CoFe2Ni3 (P-3m1, trigonal), (11-20) surface, t_film = 4.9 Å by DFT-HSE06 → computed E_g 0.00 eV